{"compound": "BaPbZr₂O₆", "space_group": "Pmm2", "system": "uniaxially strained by -0.5% along [001]", "method": "GGA-PBEsol", "CBM effective mass [mₑ]": 0.62}
{"compound": "Ba₃Sn₂TiO₉", "space_group": "P4/mmm", "system": "-0.8% (100) biaxial strain", "method": "GGA-PBEsol", "CBM effective mass [mₑ]": 0.26}
{"compound": "Cd₂Zn₄S₃Te₃", "space_group": "Cm", "system": "under biaxial strain of +3% in the (001) plane, other dimensions fixed", "method": "r2SCAN+D3(BJ)-ATM", "CBM effective mass [mₑ]": 0.13}
{"compound": "Ba3Zr2O7", "space_group": "I4/mmm", "method": "optB88-vdW", "CBM effective mass [mₑ]": 0.52}
{"compound": "ordered Si₀.₅Ge₂.₅N₄", "space_group": "Cc", "system": "-2.4% (001) biaxial strain", "method": "GGA-PBEsol", "CBM effective mass [mₑ]": 0.31}
{"compound": "Cs2NaYCl6", "space_group": "Fm-3m", "method": "revPBE", "CBM effective mass [mₑ]": 1.57}
{"compound": "K₄ZnP₂", "space_group": "C222₁", "system": "+4.5% (001) biaxial strain", "method": "r²SCAN", "CBM effective mass [mₑ]": 0.27}
{"compound": "Bi₃AlO₆", "space_group": "R3", "method": "GGA-PBE", "CBM effective mass [mₑ]": 1.56}
{"compound": "NaSrIn₃P₄", "space_group": "P4̄3m", "method": "r²SCAN", "CBM effective mass [mₑ]": 0.08}
{"compound": "Li2TaNbO6", "space_group": "R3", "method": "GGA-PBE", "remark": "doubtful", "CBM effective mass [mₑ]": 1.41}
{"compound": "ordered HfS₁.₇₅Se₀.₂₅", "space_group": "P3m1", "system": "-0.75% (0001) biaxial strain", "method": "PBE+D3(BJ)", "CBM effective mass [mₑ]": 0.48}
{"compound": "SnSb₂Te₄", "system": "isolated sheet, biaxial in-plane strain ε = +0.75%", "method": "DFT-LDA", "CBM effective mass [mₑ]": 0.09}